First-principles data

Within r²SCAN+rVV10, the reaction Ge-Se + HF → Ge-F + H-Se of one molecule with one Ge-Se bond in amorphous-phase GeSe (at one 2.37 Å bond picked for a low transition state, with the attacked Ge bonded to 2 Se and 2 Ge, and the leaving Se to 2 Ge at an angle of 113° to the bond, with the molecule beside it, before it reacts) (remark: a learned potential made the glass) is found to have a distance between the attacked Ge and the leaving Se of 2.41 Å, a distance between the attacked Ge and the F of the molecule of 3.25 Å, a separation between the incoming molecule's F and the transferred H of 0.98 Å and a d(Se_leaving–H_transferred) of 2.05 Å.
The reaction Ge-Se + HCl → Ge-Cl + H-Se of one molecule with one Ge-Se bond in amorphous-phase GeSe₂ (at a single Ge–Se bond (length 2.4 Å) picked for a low-lying product, the Ge attacked having 4 Se bonded and the Se leaving having 2 Ge, angled 79° to the bond, molecule beside it, pre-reaction) was studied in r²SCAN+rVV10 (remark: a learned potential made the glass), where its distance between the attacked Ge and the leaving Se equals 2.41 Å, its distance between the attacked Ge and the Cl of the molecule equals 4.35 Å, its separation between the incoming molecule's Cl and the transferred H equals 1.30 Å and its d(Se_leaving–H_transferred) equals 2.51 Å.